DFT results

Calculations on Li2HgSiSe4 in Pmn21 with hybrid DFT (HSE06) yield a calculated E$_{gap}$ of 2.40 eV.
Calculations on kesterite-type copper zinc tin sulphide with an optimally tuned hybrid with spin-orbit coupling yield a calculated E$_{gap}$ of 1.39 eV.